Computed values

low quartz (SiO2), lithium–gallium complex (Li(i)–Ga(Si)), charge -1, spin 1/2, about C1 symmetry, nucleus: Ga with 4 O at 1.85 to 2.11 Å, part of the defect and with the most spin; DD-PBE0 on HSE06 geometries (remark: this charge is never the stable one); ⁶⁹Ga quadrupole coupling constant 30.5 MHz; ∫(ρ↑ − ρ↓) dV over the atom's Voronoi cell 0.499 electrons
wurtzite AlN (P6_3mc, no. 186), zirconium–gallium complex (Zr(Al)–Ga(Al)), charge 0, spin 1/2, about Cs symmetry, nucleus: Ga with 4 N at 1.92 to 1.96 Å, part of the defect, 3.32 Å from the atom with the most spin; HSE06; ⁶⁹Ga quadrupole coupling constant -8.66 MHz; asymmetry of the EFG tensor 0.67; ∫(ρ↑ − ρ↓) dV over the atom's Voronoi cell 0.015 electrons; atomic s spin population ρs (PAW sphere) 0.005 electrons; integrated p spin density inside the atomic PAW sphere 0.006 electrons; d contribution to the site's PAW-sphere spin magnetisation 0.002 electrons